Computed values

[rev-vdW-DF2] reaction Ir(MeCp)(chd)* → Ir(cyclo[C(CH2)CHCHCHCH])(chd)* + H* on Ir(211) precovered with 7.7 O per nm², 1.82 nm² cell, chd: 1,3-cyclohexadiene (remark: this method missed its lab check on clean surfaces' barriers; it binds differently on the clean surface): E_TS(covered) − E_TS(clean), both relative to the gas phase = 2.34 eV
[rev-vdW-DF2] reaction N2H4* → 2 NH2* on Ru(0001) precovered with 1.3 hfac per nm², 1.59 nm² cell, hfac: hexafluoroacetylacetonate (remark: this method missed its lab check on clean surfaces' barriers; the clean surface's cell may differ in width): E_TS(covered) − E_TS(clean), both relative to the gas phase = -0.45 eV
[rev-vdW-DF2] bond-breaking step CH3OH* → CH3* + OH* on Mo(110) with a pre-adsorbed (EtCp) layer of 2.3 nm⁻², lateral cell area: 1.75 nm² (remark: this method missed its lab check on clean surfaces' barriers; it binds differently on the clean surface; the clean surface's cell may differ in width): E_TS(covered) − E_TS(clean), both relative to the gas phase = 0.45 eV